First-principles data

Formula & Symmetry & Case & Method & Change of the cell's net moment with one He atom added [μB] \\
\hline
Sc2Al2S2F7 & I4/mmm & helium interstitial defect & SCAN & 0.00 \\
Sc6Ta3C8 & P-31m & helium interstitial defect & DFT (r2SCAN) & -0.87 \\
YNb3O6 & P6_322 & helium interstitial defect & DFT (r2SCAN) & 0.00 \\
RbZr2Ir3Pt2Al2As2 & P-3m1 & interstitial He & DFT (r2SCAN) & 0.00 \\
Sc4Ru7As6 & Im-3m & helium interstitial defect & DFT (r2SCAN) & -0.01 \\
eta-carbide-type Zr3Zn3O & - & helium interstitial defect & DFT (r2SCAN) & -1.4 \\
Na3VO4 & Pmn21 & interstitial He & DFT (r2SCAN) & 0.00 \\
Hf(CN2)2 & Pbcn & interstitial He & DFT (r2SCAN) & 0.00 \\